Calculated properties

Calculations on Yb(NH2)2 (space group I41/amd) with r2SCAN yield a shortest N–H bond length of 1.03 Å and a shortest Yb–N bond length of 2.45 Å.
Calculations on Ba3SrRe2O9 (space group P6_3/m) with r2SCAN yield a shortest Re–O bond length of 1.89 Å, a shortest Sr–O bond length of 2.42 Å and a shortest Ba–O bond length of 2.74 Å.
Calculations on ZnBeS2 (space group Pna21) with r2SCAN yield a shortest Be–S bond length of 2.11 Å and a shortest Zn–S bond length of 2.32 Å.
Calculations on ZnGaAlSe4 (space group I-4) with r2SCAN yield a shortest Al–Se bond length of 2.40 Å, a shortest Ga–Se bond length of 2.42 Å and a shortest Zn–Se bond length of 2.47 Å.
With r2SCAN, we obtain for Ba3Ca2Si2N6 (space group C2/c) a shortest Si–N bond length of 1.74 Å, a shortest Ca–N bond length of 2.36 Å and a shortest Ba–N bond length of 2.62 Å.
Calculations on BaAuSF (space group Cmme) with r2SCAN yield a shortest Au–S bond length of 2.36 Å and a shortest Ba–F bond length of 2.65 Å.
With r2SCAN, we obtain for BaSc2O4 (space group Fd-3m) a shortest Sc–O bond length of 2.16 Å and a shortest Ba–O bond length of 2.43 Å.
With r2SCAN, we obtain for Sc2HfN2 (space group R-3m) a shortest Sc–N bond length of 2.22 Å and a shortest Hf–N bond length of 2.26 Å.
Calculations on Ba2NdAlO5 (space group P2_1) with r2SCAN yield a shortest Al–O bond length of 1.77 Å, a shortest Nd–O bond length of 2.31 Å and a shortest Ba–O bond length of 2.65 Å.
With r2SCAN, we obtain for Li10B14O25Cl2 (space group F23) a shortest B–O bond length of 1.37 Å, a shortest Li–O bond length of 1.98 Å and a shortest Li–Cl bond length of 2.41 Å.
With r2SCAN, we obtain for BiIrO4 (space group C2/c) a shortest Ir–O bond length of 1.94 Å and a shortest Bi–O bond length of 2.16 Å.
Calculations on orthorhombic PrCrO3 with r2SCAN+U yield a shortest Cr–O bond length of 1.98 Å and a shortest Pr–O bond length of 2.39 Å.
Calculations on Pb2TiO4 (space group Pnma) with r2SCAN yield a shortest Ti–O bond length of 1.82 Å and a shortest Pb–O bond length of 2.43 Å.
Calculations on LaEr3S6 (space group P21/m) with r2SCAN yield a shortest Er–S bond length of 2.63 Å and a shortest La–S bond length of 2.94 Å.
Calculations on BaW2TeO9 (space group P2_1) with r2SCAN yield a shortest W–O bond length of 1.74 Å, a shortest Te–O bond length of 1.88 Å and a shortest Ba–O bond length of 2.72 Å.
Calculations on Y2FeSbO7 (space group Imma) with r2SCAN+U yield a shortest Sb–O bond length of 1.96 Å, a shortest Fe–O bond length of 2.01 Å and a shortest Y–O bond length of 2.19 Å.
With r2SCAN+U, we obtain for YCoTeO6 (space group P-31c) a shortest Co–O bond length of 1.91 Å, a shortest Te–O bond length of 1.93 Å and a shortest Y–O bond length of 2.29 Å.
With r2SCAN+U, we obtain for Ti15TaO32 (space group P-4m2) a shortest Ti–O bond length of 1.92 Å and a shortest Ta–O bond length of 1.95 Å.
Calculations on Bi2Se2S (space group R3m) with r2SCAN+rVV10 yield a shortest Bi–S bond length of 2.75 Å and a shortest Bi–Se bond length of 2.84 Å.
Calculations on blue gold (AuIn2) with r2SCAN yield a shortest Au–In bond length of 2.85 Å.
Calculations on Nb2Se3 (space group P2_1/m) with r2SCAN yield a shortest Nb–Se bond length of 2.51 Å.
Calculations on Hg3Se2Cl2 (space group I2_13) with r2SCAN+rVV10 yield a shortest Hg–Se bond length of 2.54 Å and a shortest Hg–Cl bond length of 2.90 Å.
With r2SCAN+rVV10, we obtain for As2Se3 (space group Pnma) a shortest As–Se bond length of 2.39 Å.
Calculations on Ba2YNbO6 (space group I4/m) with r2SCAN yield a shortest Nb–O bond length of 2.00 Å, a shortest Y–O bond length of 2.24 Å and a shortest Ba–O bond length of 2.84 Å.
With r2SCAN, we obtain for Lu3RuO7 (space group Amm2) a shortest Ru–O bond length of 1.90 Å and a shortest Lu–O bond length of 2.16 Å.
With r2SCAN, we obtain for Tl3VO4 (space group Imm2) a shortest V–O bond length of 1.71 Å and a shortest Tl–O bond length of 2.50 Å.
With r2SCAN+U, we obtain for Ca3Ge3Mo2O12 (space group Ia-3d) a shortest Ge–O bond length of 1.76 Å, a shortest Mo–O bond length of 2.13 Å and a shortest Ca–O bond length of 2.42 Å.
Calculations on BaBiF5 (space group C2/c) with r2SCAN yield a shortest Bi–F bond length of 2.33 Å and a shortest Ba–F bond length of 2.70 Å.
With r2SCAN, we obtain for SmPdP (space group P6_3/mmc) a shortest Pd–P bond length of 2.42 Å and a shortest Sm–Pd bond length of 3.10 Å.
Calculations on CoF2 (space group Pa-3) with r2SCAN+U yield a shortest Co–F bond length of 2.06 Å.
With r2SCAN+U+rVV10, we obtain for K2Mn3Cl8 (space group C2/m) a shortest Mn–Cl bond length of 2.50 Å and a shortest K–Cl bond length of 3.03 Å.
With r2SCAN+rVV10, we obtain for BaSn2O2(OH)2 (space group P2_1/m) a shortest O–H bond length of 0.97 Å, a shortest Sn–O bond length of 2.05 Å and a shortest Ba–O bond length of 2.66 Å.